DFT results

Calculations on a neutral Si vacancy (site 2 of 6) in SnSi6 [C2/m] (42-atom cell) with TASK (remark: doubtful: the moment doesn't fit the electron count, so bands are partly filled on this k-mesh) yield a total spin magnetic moment of the cell of 0.665 μ_B and a largest on-site spin moment of 0.175 μ_B.

With B3LYP, we obtain for Br_S (site 2 of 3) in ordered W0.5Mo0.5S1.5Se0.5 [#164] (substitution level 1/18) (remark: doubtful) a total spin magnetic moment of the cell of 0.500 μ_B and a largest on-site spin moment of 0.087 μ_B.

With r²SCAN, we obtain for Nb4Au [#12] a separation of the closest pair of atoms of 2.743 angstrom.

With PBEsol, we obtain for EuGa [C2/m] a net spin moment of 3.47 μB per atom.

With HSE06, we obtain for the (100) surface of RbSrSb [P4/nmm] (8.4 Å film) an average nearest-neighbour interatomic distance of 3.346 angstrom, a vertical distance between the film's topmost and bottommost nuclei of 5.779 angstrom and a separation of the closest pair of atoms of 3.176 angstrom.

Calculations on C_B in IrNi2InB [#10] (substitution level 1/6) with PBEsol yield a lattice parameter along the a axis of 3.926 angstrom, a b-axis length of 3.926 angstrom, a c of 4.038 angstrom, an avg. dopant–NN distance (6 neighbors) of 1.943 angstrom and a relative change in volume per atom of -0.311 %.

With r²SCAN, we obtain for Br substituting for O (3-fold site) in HfNb3O6 [R-3] (1 in 24) a substitution energy E_sub of 4.89 eV.

Calculations on TaTi5WCo5 [#44] with PBEsol yield a volume per atom of 13.3 Å3/atom.